Computed values

a-InGaZnO₄ cooled at a rate of 270 × 10¹² K/s, In atom (neighbours O at 2.10, 2.16, 2.22, 2.23, 2.24 and 2.27 Å; nearest metal Zn at 3.10 Å; 5.0 Å from the defect) at an O vacancy (charge +1; the missing O was bonded to 2 In, 1 Ga and 1 Zn; nearest metals Ga at 1.9 Å, Zn at 2.0 Å, In at 2.2 Å, In at 2.3 Å and Ga at 3.7 Å) | DFT (r2SCAN) (remark: a learned potential made the glass; it may ionize in a larger cell; this form is never the stable one in HSE06) | s-projected atomic spin population (PAW sphere) 0.008 electrons | p spin population ρ_p inside the atom's PAW sphere 0.003 electrons | net spin of d character in the atom's projector augmented-wave sphere 0.001 electrons